Calculated properties

| Compound | Symmetry | System | Functional | Result |
|---|---|---|---|---|
| BaAgScTe3 | Cmcm, #63 | - | r2SCAN+rVV10 | vib. free energy (50 K) 17 meV/atom; vib. free energy (100 K) 10 meV/atom; vib. free energy (200 K) -20 meV/atom; vib. free energy (298 K) -62 meV/atom; vib. free energy (600 K) -235 meV/atom; vib. free energy (1000 K) -524 meV/atom |
| β-gallium selenide | P63/mmc, #194 | mobile electrons | r2SCAN with spin–orbit coupling | Seebeck coefficient (1e+18 cm⁻³ doping, 300 K) -484 μV K⁻¹; Seebeck coefficient (1e+19 cm⁻³ doping, 300 K) -294 μV K⁻¹; Seebeck coefficient (1e+20 cm⁻³ doping, 300 K) -144 μV K⁻¹; Seebeck coefficient (1e+21 cm⁻³ doping, 300 K) -49 μV K⁻¹ |